Calculated properties

When (2,4-dimethylpentadienyl)(ethylcyclopentadienyl)ruthenium adsorbed on a full inhibitor layer of acetic acid (bound by AcOH → C2H3O2* + ½ H2; 6.7 per nm²) on bare Cu(111) (1.48 nm² cell) is calculated with r²SCAN+rVV10 (remark: not checked against measurements), the adsorption energy for molecular (undissociated) adsorption, negative if favourable is -0.44 eV. When the reaction Ru(tmm)(CO)3 → Ru(tmm)(CO)2* + CO* (Ru(tmm)(CO)3 = tricarbonyl(trimethylenemethane)ruthenium) at a full inhibitor layer of iodoethane (bound by EtI → C2H5* + I*; 1.7 per nm²), less one molecule per cell, on clean (100)-oriented TiN surface (1.78 nm² cell) is calculated with rev-vdW-DF2//r²SCAN+rVV10 (remark: not checked against measurements), the ΔEr for forming the adsorbed products from the non-interacting reactants is -1.37 eV. When the reaction MoO2(acac)2 → MoO(acac)2* + O* (MoO2(acac)2 = bis(acetylacetonato)dioxomolybdenum) at a full inhibitor layer of butanethiol (bound by BuSH → C4H9S* + ½ H2; 6.1 per nm²), less one molecule per cell, on bare W(110) surface (1.48 nm² cell, gas at 10 Pa) is calculated with transition-state theory on optB88-vdW//r²SCAN+rVV10 (remark: not checked against measurements; from a constrained structure, not a true saddle; the inhibitors move aside, over an unknown barrier; the reference layer relaxed to a lower form; the top may be a constrained point on the way into the layer; with estimated vibrations), the log10 of the rate constant from the adsorbed state in s⁻¹ at 250 °C is -21.4. When H2 adsorbed on a full inhibitor layer of dichlorodimethylsilane (bound by SiMe2Cl2 + H* → SiC2H6Cl* + HCl; 2.8 per nm²) on amorphous SiO2 with 4.1 OH/nm² (1.45 nm² cell) is calculated with optB88-vdW//r²SCAN+rVV10 (remark: r2SCAN+rVV10 missed its lab check on layers' densities and losses; one patch of a glass that a learned potential made; the slab has a lower form), the adsorption energy for molecular (undissociated) adsorption, negative if favourable is -0.11 eV. When the reaction O-H* + Hf(NMe2)4 → O-Hf(NMe2)3* + HNMe2 (Hf(NMe2)4 = tetrakis(dimethylamido)hafnium) at a full inhibitor layer of (dimethylamino)trimethylsilane (bound by SiMe3(NMe2) + H* → SiC3H9* + C2H7N; 3.1 per nm²), less one molecule per cell, on HfO2(-111) (monoclinic, hydroxylated, terminal OH 2.3/nm², bridging OH 2.3/nm²) (1.31 nm² cell) is calculated with r²SCAN+rVV10 (remark: not checked against measurements; a surface atom is drawn up, over an unknown barrier; the reference layer relaxed to a lower form), the ΔEr for forming the adsorbed products from the non-interacting reactants is -0.46 eV. We ran transition-state theory on r²SCAN+rVV10 on the reaction MoO2Cl2 → MoO2Cl* + Cl* at a full inhibitor layer of aniline (bound by aniline → C6H6N* + ½ H2; 4.0 per nm²) on Ru(0001) with a (2×2) overlayer of 0.25 ML O in hcp hollow sites (1.76 nm² cell, gas at 10 Pa) (remark: not checked against measurements; from a constrained structure, not a true saddle; the inhibitors move aside, over an unknown barrier; the top may be a constrained point on the way into the layer; with estimated vibrations) and found that its Arrhenius parameter Ea for the rate constant from the adsorbed state at 400 °C is 1.12 eV, its log₁₀ of the Arrhenius prefactor for the surface reaction starting from the adsorbed state, in s⁻¹, at 400 °C is 12.5, its log10 of the rate constant from the adsorbed state in s⁻¹ at 400 °C is 4.1, its log10 of the rate constant of the reverse reaction in s⁻¹ at 400 °C is 10.5 and its log10 of the forward rate per site in s⁻¹ at 400 °C, ignoring the reverse reaction is -3.8.